single W adatom on the Cu_0.75Bi_0.25 top layer of Cu(111) by transition-state theory on PBEsol with r²SCAN+rVV10's prefactor (remark: not checked against measurements; the adatom is metastable, as it's lower once it enters or rearranges the surface; functionals disagree on its spin; the added element's arrangement is assumed; the prefactor is assumed, and may be tenfold off) → exchange rate per path with a surface atom at 25 °C 0.040 s⁻¹, exchange rate per path with a surface atom at 100 °C 25 s⁻¹, exchange rate per path with a surface atom at 250 °C 38000 s⁻¹, exchange rate per path with a surface atom at 400 °C 2.2e+06 s⁻¹
single Cu adatom on the Ag(100) surface by transition-state theory on r²SCAN+rVV10 (remark: this method missed its lab check on barriers; the prefactor is assumed, and may be tenfold off) → exchange rate per path with a surface atom at 25 °C 10000 s⁻¹, exchange rate per path with a surface atom at 100 °C 530000 s⁻¹, exchange rate per path with a surface atom at 250 °C 4.9e+07 s⁻¹, exchange rate per path with a surface atom at 400 °C 6e+08 s⁻¹